- [Pb(C₂HO₄)(H₂O)₂]+ (solvent: water), distorted seesaw, singlet, ligand bound by 2 carboxyl O, protonated at carboxyl O; ligand, in any protonation state: oxalate: ωB97M-V/SMD//B3LYP-D4 with no outer waters intrinsic atomic orbital (IAO) charge of the Pb atom 1.43 e, intrinsic atomic orbital charge on the oxalate ligand -0.70 e, mean IAO partial charge on the H₂O ligands 0.14 e, partial charge on the most positive H atom from intrinsic atomic orbital analysis 0.439 e